Computed values

At the PBEsol+D3 level, the trigonal Te(0001) surface in P3_121 (film thickness 11.9 Å) (remark: doubtful: it includes the strain energy of another functional's geometry) shows a surface energy of 0.54 J m-2. At the Buckingham (force field) level, the (010) surface of TiO2-II in Pbcn (8.2 Å film) shows a surface energy of 1.84 J m-2. As measured, TiO2 (rutile, P42/mnm) has a mean surface energy of 2.2 J/m² (anhydrous surface). According to MS2, the hexagonal VB2(11-20) surface (film thickness 6.0 Å) (remark: doubtful: it includes the strain energy of another functional's geometry) has a surface energy of 3.37 J m-2. According to PBE+D3(BJ), the (0001) surface of α-quartz GeO2 in P3221 (9.5 Å film) (remark: doubtful: it includes the strain energy of another functional's geometry) has a surface energy of 0.87 J m-2. According to DFT-LDA, the (100) surface plane of cassiterite (SnO2) (film thickness 9.5 Å) (remark: doubtful: it includes the strain energy of another functional's geometry) has a surface energy of 1.54 J m-2. At the DFT (PBEsol) level, the NbAlMo(11-20) surface in P3m1 (film thickness 6.8 Å) shows a surface energy of 2.36 J m-2. At the r2SCAN meta-GGA level, the InB3P2Sb2(11-20) surface in R3m (film thickness 3.7 Å) shows a surface energy of 0.52 J m-2. According to DFT (PBEsol), the (110) surface of RuNiAl2 in P4/mmm (10.5 Å film) has a surface energy of 2.19 J m-2. At the WC level, the L12 Cu3Pt(111) surface (film thickness 4.2 Å) (remark: doubtful: it includes the strain energy of another functional's geometry) shows a surface energy of 1.74 J m-2. At the DFT-LDA level, the CeFe2Si2(101) surface in I4/mmm (film thickness 7.3 Å) (remark: doubtful) shows a surface energy of 2.34 J m-2. According to DFT (PBE), the ordered Al0.5Ga0.5As(110) surface in P4/mmm (film thickness 10.7 Å) has a surface energy of 0.32 J m-2. At the DFT (PBE) level, the MoGeSi(100) surface in Cmmm (film thickness 7.0 Å) shows a surface energy of 1.84 J m-2. According to PET-OMat-S (machine-learned potential), the HfNiSi2(100) surface in Pmn2_1 (film thickness 7.7 Å) has a surface energy of 1.33 J m-2. At the DFT (PBEsol) level, the half-Heusler TiNiSi(110) surface (film thickness 7.9 Å) (remark: doubtful: it includes the strain energy of another functional's geometry) shows a surface energy of 2.57 J m-2. According to r2SCAN+rVV10, the LuOs2Si2(100) surface in I4/mmm (film thickness 8.2 Å) (remark: doubtful: it includes the strain energy of another functional's geometry) has a surface energy of 2.87 J m-2. According to BLYP, the Ga3As2Sb(100) surface in I-4m2 (film thickness 8.4 Å) (remark: doubtful: it includes the strain energy of another functional's geometry) has a surface energy of 0.37 J m-2.